DFT results

Compound  System  Theory  Remark  Harmonic wavenumber (intensity-weighted mean) [cm-1]  Anharmonic wavenumber (Morse estimate) [cm-1]  Harmonic wavenumber with D in place of H [cm-1]
low-cristobalite SiO2(101) (single-silanol coverage: 4.9 nm⁻²)  band of the antisymmetric C-H stretch of CH3 bonded to Si (6 modes per cell) at the reacting site before the step O-SiMe3* + SiH2Cl2 → O-SiH2Cl* + SiMe3Cl (earlier: SiMe3(NMe2) binds at O-H and loses NMe2 as HNMe2), supercell cross-section 1.6 nm²  r²SCAN+rVV10  such values missed their lab check in r2SCAN+rVV10  3094  2968  2288